Q: What does r²SCAN give for tetragonal Hg2RbAsSe (I-4m2)?
A: The atomic volume is 34.2 Å3/atom.